Calculated properties

When the H_O defect, a single H in place of O, in a-InGaZnO₄ (Ga-bound H in charge state -1, bond length 1.56 Å, min. H···O separation 2.62 Å) is calculated with r²SCAN (remark: a learned potential made the glass; this method's wavenumbers just missed their lab check), the highest H vibrational frequency in the harmonic approximation is 1866 cm-1 and the Bader charge on H is -0.44 e.
We ran r²SCAN on interstitial H in amorphous In-Ga-Zn-O with an In:Ga:Zn atomic ratio of 2:2:1 (q = -1, H–In = 1.76 and 2.02 Å, nearest O at 2.27 Å from H) (remark: a learned potential made the glass; this method's wavenumbers just missed their lab check) and found that its highest H vibrational frequency in the harmonic approximation is 1754 cm-1 and its Bader charge on H is -0.41 e.
We ran r²SCAN on H interstitial in amorphous In-Ga-O (In:Ga = 1:2) (H attached to both In (1.84 Å) and Ga (2.15 Å), 2.59 Å from the closest O, charge state q = -1) (remark: a learned potential made the glass; this method's wavenumbers just missed their lab check) and found that its highest H vibrational frequency in the harmonic approximation is 1347 cm-1 and its Bader charge on H is -0.45 e.
When interstitial H in amorphous In-Ga-Zn oxide (In:Ga:Zn = 4:1:1) (charge -1, with H bonded to In at 1.85 Å, In at 1.91 Å, and 2.56 Å from the nearest O) is calculated with r²SCAN (remark: a learned potential made the glass; this method's wavenumbers just missed their lab check), the highest H vibrational frequency in the harmonic approximation is 1643 cm-1 and the Bader charge on H is -0.44 e.
We ran r²SCAN on an O vacancy filled by one H in amorphous In-Ga-Zn oxide, In:Ga:Zn atomic ratio 1:1:2 (q = +1, d(H–Ga) = 1.60, 1.82 Å, d(H–Zn) = 2.24 Å, nearest H···O = 2.47 Å) (remark: a learned potential made the glass; this method's wavenumbers just missed their lab check) and found that its highest H vibrational frequency in the harmonic approximation is 1846 cm-1 and its Bader charge on H is -0.48 e.
When interstitial H in amorphous In-Ga-Zn-O with an In:Ga:Zn atomic ratio of 2:1:3 (charge state -1, H–Zn bond lengths 1.66, 1.78 and 1.86 Å, nearest H–O distance 2.61 Å) is calculated with r²SCAN (remark: a learned potential made the glass; this method's wavenumbers just missed their lab check), the highest H vibrational frequency in the harmonic approximation is 1515 cm-1 and the Bader charge on H is -0.44 e.
We ran r²SCAN on an O vacancy filled by one H in amorphous In-Ga-Zn oxide, In:Ga:Zn atomic ratio 2:1:2 (q = -1, H–Zn = 1.57 and 1.74 Å, nearest O at 2.23 Å from H) (remark: a learned potential made the glass; this method's wavenumbers just missed their lab check) and found that its highest H vibrational frequency in the harmonic approximation is 1865 cm-1 and its Bader charge on H is -0.45 e.
We ran r²SCAN on an O vacancy filled by one H in amorphous In-Ga-Zn oxide, In:Ga:Zn atomic ratio 4:2:3 (H attached to both Zn (1.64 Å) and In (2.03 Å), 2.68 Å from the closest O, charge state q = -1) (remark: a learned potential made the glass; this method's wavenumbers just missed their lab check) and found that its highest H vibrational frequency in the harmonic approximation is 1566 cm-1 and its Bader charge on H is -0.47 e.
We ran r²SCAN on a single H trapped at an O vacancy in amorphous Ga–Zn–O with an Ga:Zn cation ratio of 1:2 (H attached to both Ga (1.66 Å) and Zn (1.76 Å), 2.64 Å from the closest O, charge state q = +1) (remark: a learned potential made the glass; this method's wavenumbers just missed their lab check) and found that its highest H vibrational frequency in the harmonic approximation is 1644 cm-1 and its Bader charge on H is -0.44 e.
When interstitial H in amorphous In-Ga-Zn oxide (In:Ga:Zn = 2:1:1) (charge -1, with H bonded to Ga at 1.54 Å, In at 2.32 Å, and 2.41 Å from the nearest O) is calculated with r²SCAN (remark: a learned potential made the glass; this method's wavenumbers just missed their lab check), the highest H vibrational frequency in the harmonic approximation is 2017 cm-1 and the Bader charge on H is -0.38 e.
When a single H trapped at an O vacancy in amorphous Ga–Zn–O with an Ga:Zn cation ratio of 5:1 (q = +1, H–Ga = 1.70 and 1.74 Å, nearest O at 2.65 Å from H) is calculated with r²SCAN (remark: a learned potential made the glass; this method's wavenumbers just missed their lab check), the highest H vibrational frequency in the harmonic approximation is 1571 cm-1 and the Bader charge on H is -0.49 e.
We ran r²SCAN on a single H trapped at an O vacancy in amorphous In–Zn–O with an In:Zn cation ratio of 1:2 (charge state -1, H–Zn bond lengths 1.60, 1.73 and 2.19 Å, nearest H–O distance 2.42 Å) (remark: a learned potential made the glass; this method's wavenumbers just missed their lab check) and found that its highest H vibrational frequency in the harmonic approximation is 1695 cm-1 and its Bader charge on H is -0.44 e.
We ran r²SCAN on H interstitial in amorphous Ga-Zn-O (Ga:Zn = 1:1) (q = -1, H–Zn = 1.69 and 1.71 Å, nearest O at 2.50 Å from H) (remark: a learned potential made the glass; this method's wavenumbers just missed their lab check) and found that its highest H vibrational frequency in the harmonic approximation is 1336 cm-1 and its Bader charge on H is -0.41 e.
When H interstitial in amorphous In-Ga-O (In:Ga = 1:5) (Ga-bound H in charge state -1, bond length 1.53 Å, min. H···O separation 2.44 Å) is calculated with r²SCAN (remark: a learned potential made the glass; this method's wavenumbers just missed their lab check), the highest H vibrational frequency in the harmonic approximation is 2075 cm-1 and the Bader charge on H is -0.37 e.
When interstitial H in amorphous In-Ga-Zn-O with an In:Ga:Zn atomic ratio of 3:1:1 (q = -1, H–In = 1.74 and 2.14 Å, nearest O at 2.62 Å from H) is calculated with r²SCAN (remark: a learned potential made the glass; this method's wavenumbers just missed their lab check), the highest H vibrational frequency in the harmonic approximation is 1718 cm-1 and the Bader charge on H is -0.39 e.
When an O vacancy filled by one H in amorphous In-Ga-Zn oxide, In:Ga:Zn atomic ratio 3:1:2 (H attached to both Zn (1.80 Å) and In (1.90 Å), 2.68 Å from the closest O, charge state q = +1) is calculated with r²SCAN (remark: a learned potential made the glass; this method's wavenumbers just missed their lab check), the highest H vibrational frequency in the harmonic approximation is 1409 cm-1 and the Bader charge on H is -0.45 e.
When interstitial H in amorphous In-Ga-Zn-O with an In:Ga:Zn atomic ratio of 5:1:6 (q = -1, H–In = 1.77 and 1.90 Å, nearest O at 2.20 Å from H) is calculated with r²SCAN (remark: a learned potential made the glass; this method's wavenumbers just missed their lab check), the highest H vibrational frequency in the harmonic approximation is 1698 cm-1 and the Bader charge on H is -0.40 e.
When H interstitial in amorphous In-Zn-O (In:Zn = 5:1) (q = -1, H–In = 1.91 and 1.94 Å, nearest O at 2.67 Å from H) is calculated with r²SCAN (remark: a learned potential made the glass; this method's wavenumbers just missed their lab check), the highest H vibrational frequency in the harmonic approximation is 1449 cm-1 and the Bader charge on H is -0.46 e.
We ran r²SCAN on a single H trapped at an O vacancy in amorphous In–Ga–O with an In:Ga cation ratio of 1:1 (H attached to both Ga (1.67 Å) and In (2.13 Å), 2.69 Å from the closest O, charge state q = +1) (remark: a learned potential made the glass; this method's wavenumbers just missed their lab check) and found that its highest H vibrational frequency in the harmonic approximation is 1502 cm-1 and its Bader charge on H is -0.46 e.
We ran r²SCAN on a single H trapped at an O vacancy in amorphous In–Zn–O with an In:Zn cation ratio of 1:5 (q = +1, d(H–Zn) = 1.71, 1.84 Å, d(H–In) = 2.15 Å, nearest H···O = 2.75 Å) (remark: a learned potential made the glass; this method's wavenumbers just missed their lab check) and found that its highest H vibrational frequency in the harmonic approximation is 1368 cm-1 and its Bader charge on H is -0.48 e.
We ran r²SCAN on interstitial H in amorphous In-Ga-Zn-O with an In:Ga:Zn atomic ratio of 3:2:1 (charge -1, with H bonded to In at 1.79 Å, Ga at 1.97 Å, Zn at 2.00 Å, and 2.16 Å from the nearest O) (remark: a learned potential made the glass; this method's wavenumbers just missed their lab check) and found that its highest H vibrational frequency in the harmonic approximation is 1682 cm-1 and its Bader charge on H is -0.45 e.
We ran r²SCAN on an O vacancy filled by one H in amorphous In-Ga-Sn oxide, In:Ga:Sn atomic ratio 4:1:1 (q = +1, H–In = 2.01 and 2.15 Å, nearest O at 2.81 Å from H) (remark: a learned potential made the glass; this method's wavenumbers just missed their lab check) and found that its highest H vibrational frequency in the harmonic approximation is 1046 cm-1 and its Bader charge on H is -0.51 e.
We ran r²SCAN on interstitial H in amorphous In-Ga-Zn-O with an In:Ga:Zn atomic ratio of 5:1:3 (q = -1, H–In = 1.96 and 1.96 Å, nearest O at 2.57 Å from H) (remark: a learned potential made the glass; this method's wavenumbers just missed their lab check) and found that its highest H vibrational frequency in the harmonic approximation is 1378 cm-1 and its Bader charge on H is -0.49 e.
We ran r²SCAN on a single H trapped at an O vacancy in amorphous In–Ga–O with an In:Ga cation ratio of 3:1 (total charge +1, r(H–Ga) = 1.69 Å, r(H–In) = 2.30 and 2.32 Å, r_min(H···O) = 2.66 Å) (remark: a learned potential made the glass; this method's wavenumbers just missed their lab check) and found that its highest H vibrational frequency in the harmonic approximation is 1472 cm-1 and its Bader charge on H is -0.52 e.
We ran r²SCAN on H at an interstitial site in a-Ga₂O₃ (q = -1, H–Ga = 1.62 and 1.96 Å, nearest O at 2.41 Å from H) (remark: a learned potential made the glass; this method's wavenumbers just missed their lab check) and found that its highest H vibrational frequency in the harmonic approximation is 1729 cm-1 and its Bader charge on H is -0.46 e.
When an O vacancy filled by one H in amorphous In-Ga-Zn oxide, In:Ga:Zn atomic ratio 1:4:1 (q = +1, H–Ga = 1.58 and 2.11 Å, nearest O at 2.52 Å from H) is calculated with r²SCAN (remark: a learned potential made the glass; this method's wavenumbers just missed their lab check), the highest H vibrational frequency in the harmonic approximation is 1798 cm-1 and the Bader charge on H is -0.43 e.
We ran r²SCAN on H at an interstitial site in a-In₂O₃ (q = -1, H–In = 1.87 and 1.98 Å, nearest O at 2.66 Å from H) (remark: a learned potential made the glass; this method's wavenumbers just missed their lab check) and found that its highest H vibrational frequency in the harmonic approximation is 1489 cm-1 and its Bader charge on H is -0.48 e.
When an O vacancy holding one H in amorphous Ga-Zn oxide (Ga:Zn = 2:1) (charge -1, with H bonded to Ga at 1.68 Å, Ga at 1.94 Å, and 2.46 Å from the nearest O) is calculated with r²SCAN (remark: a learned potential made the glass; this method's wavenumbers just missed their lab check), the highest H vibrational frequency in the harmonic approximation is 1378 cm-1 and the Bader charge on H is -0.49 e.
When interstitial H in amorphous In-Ga-Zn oxide (In:Ga:Zn = 1:2:1) (charge -1, with H bonded to Zn at 1.61 Å, In at 2.17 Å, and 2.42 Å from the nearest O) is calculated with r²SCAN (remark: a learned potential made the glass; this method's wavenumbers just missed their lab check), the highest H vibrational frequency in the harmonic approximation is 1612 cm-1 and the Bader charge on H is -0.46 e.
When an O vacancy filled by one H in amorphous In-Ga-Zn oxide, In:Ga:Zn atomic ratio 2:3:1 (charge state +1, H–In bond lengths 1.98, 2.13 and 2.40 Å, nearest H–O distance 2.59 Å) is calculated with r²SCAN (remark: a learned potential made the glass; this method's wavenumbers just missed their lab check), the highest H vibrational frequency in the harmonic approximation is 1089 cm-1 and the Bader charge on H is -0.49 e.
We ran r²SCAN on interstitial H in amorphous In-Ga-Zn oxide (In:Ga:Zn = 10:1:1) (charge -1, with H bonded to In at 1.74 Å, In at 1.96 Å, and 2.51 Å from the nearest O) (remark: a learned potential made the glass; this method's wavenumbers just missed their lab check) and found that its highest H vibrational frequency in the harmonic approximation is 1882 cm-1 and its Bader charge on H is -0.40 e.
When an O vacancy holding one H in amorphous In-Ga-Sn-Zn oxide (In:Ga:Sn:Zn = 2:1:1:2) (H attached to both Zn (1.79 Å) and In (1.93 Å), 2.50 Å from the closest O, charge state q = +1) is calculated with r²SCAN (remark: a learned potential made the glass; this method's wavenumbers just missed their lab check), the highest H vibrational frequency in the harmonic approximation is 1324 cm-1 and the Bader charge on H is -0.50 e.